First-principles data

Zr2HgAl (space group #123) was studied in BEEF-vdW, where its density of states within about 0.2 eV of the Fermi energy equals 0.778 states/eV per atom and its mean carrier speed at the Fermi energy equals 3.750 10⁵ m/s. Ge5Si4C (space group #44) (ε_biax = +3% in the (001) plane) was studied in GFN1-xTB (tight binding), where its density of states within about 0.2 eV of the Fermi energy equals 0.062 states/eV per atom. PdNi2 (space group #12) was studied in PBEsol+SOC, where its density of states within about 0.2 eV of the Fermi energy equals 1.627 states/eV per atom, its highest spin moment of any atom equals 0.731 Bohr magnetons and its maximum magnitude of the site-projected orbital moment equals 0.061 Bohr magnetons. BeSnGe2As4 (space group #121) was studied in optPBE-vdW, where its density of states within about 0.2 eV of the Fermi energy equals 0.535 states/eV per atom. Within HSE12s, BaNbS3 (space group #221) (ε_biax = +1% in the (001) plane) is found to have a density of states within about 0.2 eV of the Fermi energy of 0.236 states/eV per atom, a strain energy per atom of 2.842 meV per atom and a mean in-plane stress σ∥ (positive = tensile) of 1.949 GPa. Within DFT-PBEsol, FePt4Ni4 (space group #139) (under uniaxial strain of -2.4% in the [100] direction) is found to have a density of states within about 0.2 eV of the Fermi energy of 0.958 states/eV per atom, a spin polarisation in the vicinity of the Fermi level of -22.78 %, a highest spin moment of any atom of 2.934 Bohr magnetons, a strain energy per atom of 7.428 meV per atom and a uniaxial stress (+ tensile, − compressive) of -7.974 GPa. TiFe2Al (space group #123) (ε_biax = -0.75% in the (100) plane) was studied in DFT-r2SCAN, where its density of states within about 0.2 eV of the Fermi energy equals 0.869 states/eV per atom, its mean carrier speed at the Fermi energy equals 2.066 10⁵ m/s, its spin polarisation in the vicinity of the Fermi level equals -76.40 %, its highest spin moment of any atom equals 0.558 Bohr magnetons, its strain energy per atom equals 1.034 meV per atom and its mean in-plane stress σ∥ (positive = tensile) equals -2.211 GPa. Within DFT-PBEsol, VZn5Ag2 (space group #139) is found to have a density of states within about 0.2 eV of the Fermi energy of 0.423 states/eV per atom, a spin polarisation in the vicinity of the Fermi level of -19.79 %, a polycrystalline shear modulus in the Voigt-Reuss-Hill approximation of 47.76 GPa, a Young's modulus (Voigt–Reuss–Hill average) of 126.2 GPa, an elastic constant C11 of 155.7 GPa and an elastic constant C12 of 114.1 GPa. Au4Cu3In (space group #139) (under uniaxial strain of +2.4% in the [100] direction) was studied in DFT-HSE06, where its density of states within about 0.2 eV of the Fermi energy equals 0.233 states/eV per atom. TaNb2C3 (space group #71) (P = 3 GPa) was studied in DFT-r2SCAN, where its density of states within about 0.2 eV of the Fermi energy equals 0.317 states/eV per atom. Nb5CN4 (space group R-3m) was studied in DFT-PBEsol (remark: doubtful), where its density of states within about 0.2 eV of the Fermi energy equals 0.481 states/eV per atom. YFeB (space group P4/nmm) was studied in r2SCAN+rVV10 (remark: doubtful: it relaxed to a cell whose proportions differ from the given one's by over 8%), where its density of states within about 0.2 eV of the Fermi energy equals 0.590 states/eV per atom, its spin polarisation in the vicinity of the Fermi level equals -27.46 % and its highest spin moment of any atom equals 1.833 Bohr magnetons. Ta4VFe5 (space group #123) was studied in DFT-PBEsol, where its density of states within about 0.2 eV of the Fermi energy equals 0.880 states/eV per atom, its spin polarisation in the vicinity of the Fermi level equals 67.00 %, its polycrystalline shear modulus in the Voigt-Reuss-Hill approximation equals 70.70 GPa, its Young's modulus (Voigt–Reuss–Hill average) equals 193.0 GPa, its elastic constant C11 equals 340.9 GPa and its elastic constant C12 equals 176.3 GPa. Ba3Ga2Ge2 (space group #71) was studied in SCAN+rVV10, where its density of states within about 0.2 eV of the Fermi energy equals 0.349 states/eV per atom. TaV2Si6 (space group #21) (P = 7.5 GPa) was studied in SCAN, where its density of states within about 0.2 eV of the Fermi energy equals 0.442 states/eV per atom. Within LDA+U, DyInCu3Au (space group #160) (remark: doubtful) is found to have a density of states within about 0.2 eV of the Fermi energy of 0.102 states/eV per atom.